DFT results

formula	space group	theory	optical absorption edge at 1 μm⁻¹ (direct transitions only) [eV]	calculated E_onset − Eg [eV]	optical absorption edge at 10 μm⁻¹ (direct transitions only) [eV]	optical absorption coefficient for vertical transitions at a wavelength of 589 nm [per μm]	ideal solar cell efficiency for a 0.5 μm thick absorber with direct absorption only [%]
La3NbO7	C2221	r2SCAN shifted to the HSE06 gap	4.84	0.34	5.01	0.00	0.0
K2PCl5	I4mm	r2SCAN+rVV10 shifted to the HSE06 gap	4.10	0.28	4.15	0.00	0.0
Ba₂CoF₆	P1̄	r2SCAN+U shifted to the HSE06 gap	6.36	1.30	6.97	0.00	0.0
C₉H₁₂N₆OS	P1̄	r2SCAN+rVV10 shifted to the HSE06 gap	4.29	0.03	4.33	0.00	0.0
Ba₃In₂(PO₄)₄	P2₁/c	r2SCAN shifted to the HSE06 gap	6.70	0.81	7.35	0.00	0.0
vanadium(III) metaphosphate	P2₁2₁2₁	r2SCAN+U shifted to the HSE06 gap	3.54	0.13	5.61	0.00	0.9
TlSr₂CoO₅	Cmc2₁	r2SCAN+U shifted to the HSE06 gap	2.98	0.37	3.21	0.00	4.5
Ca₃PuO₆	R3̄	r2SCAN shifted to the HSE06 gap	2.96	0.11	4.37	0.00	2.9
Li₃FeHP₂O₈	P1̄	r2SCAN+U shifted to the HSE06 gap	5.87	1.54	7.61	0.00	0.0
Na₃InS₃	C2/c	r2SCAN+rVV10 shifted to the HSE06 gap	3.42	0.05	4.12	0.00	1.6
C₁₅H₁₃AgN₈O₃	P1̄	r2SCAN+rVV10 shifted to the HSE06 gap	4.30	0.34	4.75	0.00	0.0
FrHPO3F	P-1	r2SCAN shifted to the HSE06 gap	7.53	0.81	8.98	0.00	0.0
In3ThCl7	Cm	r2SCAN+rVV10 shifted to the HSE06 gap	3.63	0.25	3.70	0.00	0.7
Rb6HBr3F2	C2/m	r2SCAN+rVV10 shifted to the HSE06 gap	5.07	0.23	5.27	0.00	0.0
C₇H₃NO₆U	P2₁2₁2₁	r2SCAN+rVV10 shifted to the HSE06 gap	4.75	0.06	5.23	0.00	0.0
Mg₂Mn₃O₈	P6₃mc	r2SCAN+U shifted to the HSE06 gap	3.37	0.25	3.66	0.00	1.8